First-principles data

At the ωB97M-V//r2SCAN+rVV10 level, the reaction Ga* + en(g) → Ga(en)* (en = ethylenediamine) at a top Ga atom (originally bonded to 5 F) on GaF3(01-12) (5-fold-coordinated site) (2.01 nm² cell) (remark: not checked against measurements) shows a reaction energy for uptake of the ligand of -3.42 eV.
According to r2SCAN+rVV10, the reaction Hf(C2H5)3* + F* + C2H6(g) → Hf(C2H5)4* + HF(g) at the added Hf atom (originally bonded to 6 F) on HfF4 (100) with one HfF4 unit added (1.52 nm² cell) (remark: not checked against measurements) has a reaction energy for uptake of the ligand of 3.14 eV.
At the rev-vdW-DF2//r2SCAN+rVV10 level, the reaction Zr(OH)* + F* + H2O(g) → Zr(OH)2* + HF(g) at a top Zr atom (originally bonded to 6 F; already out on the surface, 6.4 Å from its lattice site) on fluorinated monoclinic ZrO2(-111), with 18.0 F per nm² (in a rebuilt form of the surface, 1.33 nm² cell) (remark: not checked against measurements; a state may be metastable; includes a rearrangement of the surface; the surface has many rebuilt forms, and lower ones may exist; the surface is metastable, as it has a lower form) shows a reaction energy for uptake of the ligand of 0.04 eV.
According to rev-vdW-DF2//r2SCAN+rVV10, the reaction Al(py)* + pyridine(g) → Al(py)2* (py = pyridine) at a top Al atom (originally bonded to 5 F) on amorphous AlF3 (1.39 nm² cell) (remark: not checked against measurements; a state may be metastable; one site of one small amorphous model) has a reaction energy for uptake of the ligand of -1.50 eV.
According to ωB97M-V//r2SCAN+rVV10, the reaction Hf(C2H5)2* + F* + Zn(C2H5)2(g) → Hf(C2H5)3* + ZnF(C2H5)(g) at a top Hf atom (originally bonded to 6 F) on amorphous HfOF2 (1.39 nm² cell) (remark: not checked against measurements; one site of one small amorphous model) has a reaction energy for uptake of the ligand of 1.61 eV.
At the rev-vdW-DF2//r2SCAN+rVV10 level, the reaction CdBr* + F* + HBr(g) → CdBr2* + HF(g) at a top Cd atom (originally bonded to 7 F) on CdF2(111) (1.50 nm² cell) (remark: not checked against measurements) shows a reaction energy for uptake of the ligand of -0.91 eV.
According to r2SCAN+rVV10, the reaction Co* + Cl* + HCOOH(g) → Co(HCOO)* + HCl(g) at the added Co atom (originally bonded to 4 Cl) on CoCl2(10-14) with one added CoCl2 unit (1.49 nm² cell) (remark: not checked against measurements) has a reaction energy for uptake of the ligand of -0.20 eV.
At the HSE06-D3(BJ)//r2SCAN+rVV10 level, the reaction Zr* + en(g) → Zr(en)* (en = ethylenediamine) at a top Zr atom (originally bonded to 6 F) on ZrF4(100) in the β phase (1.54 nm² cell) (remark: not checked against measurements) shows a reaction energy for uptake of the ligand of -2.63 eV.
At the r2SCAN+rVV10 level, the reaction Ti* + F* + SiH4(g) → TiH* + SiH3F(g) at a top Ti atom (originally bonded to 4 O and 2 F) on anatase TiO2(101) covered with 10.3 F per nm² (1.16 nm² cell) (remark: not checked against measurements; a state may be metastable) shows a reaction energy for uptake of the ligand of 0.76 eV.
At the ωB97M-V//r2SCAN+rVV10 level, the reaction Hf(Me2amd)2* + F* + H(Me2amd)(g) → Hf(Me2amd)3* + HF(g) (Me2amd = N,N'-dimethylacetamidinate) at a top Hf atom (originally bonded to 6 F) on amorphous HfF4 (1.39 nm² cell) (remark: not checked against measurements; a state may be metastable; one site of one small amorphous model) shows a reaction energy for uptake of the ligand of 1.00 eV.
According to ωB97M-V//r2SCAN+rVV10, the reaction Mn* + PF3(g) → Mn(PF3)* at a top Mn atom (originally bonded to 5 Cl) on MnCl2(10-14) (1.58 nm² cell) (remark: not checked against measurements) has a reaction energy for uptake of the ligand of -0.39 eV.
At the RPBE//r2SCAN+rVV10 level, the reaction Hf(SCH3)3* + Cl* + CH3SH(g) → Hf(SCH3)4* + HCl(g) at a top Hf atom (originally bonded to 4 O and 3 Cl) on chlorinated monoclinic HfO2(-111), with 9.2 Cl per nm² (1.31 nm² cell) (remark: not checked against measurements; includes the strain of a crowded layer; may include a rearrangement of the surface) shows a reaction energy for uptake of the ligand of 1.10 eV.
At the ωB97M-V//r2SCAN+rVV10 level, the reaction Sc(acac)* + Hacac(g) → Sc(acac)2* + H* (on O) at a top Sc atom (originally bonded to 5 O) on bare (111) facet of bixbyite-structured Sc2O3 (1.67 nm² cell) (remark: not checked against measurements; a state may be metastable) shows a reaction energy for uptake of the ligand of -1.67 eV.
At the rev-vdW-DF2//r2SCAN+rVV10 level, the reaction Zn(HCOO)* + F* + HCOOH(g) → Zn(HCOO)2* + HF(g) at the added Zn atom (originally bonded to 5 F) on ZnF2 (110) with one ZnF2 unit added (1.65 nm² cell) (remark: not checked against measurements) shows a reaction energy for uptake of the ligand of -0.42 eV.
At the r2SCAN+rVV10 level, the reaction Pd* + Cl* + HI(g) → PdI* + HCl(g) at a top Pd atom (originally bonded to 4 Cl) on α-PdCl2 (110) surface (1.55 nm² cell) (remark: not checked against measurements) shows a reaction energy for uptake of the ligand of -0.59 eV.
According to rev-vdW-DF2//r2SCAN+rVV10, the reaction Al* + F* + Zn(C2H5)2(g) → Al(C2H5)* + ZnF(C2H5)(g) at a top Al atom (originally bonded to 3 N and 3 F) on 3/4-ML F-covered AlN(0001) (ML = one F per top Al) (1.33 nm² cell) (remark: not checked against measurements; the polar slab has an unscreened field) has a reaction energy for uptake of the ligand of 0.56 eV.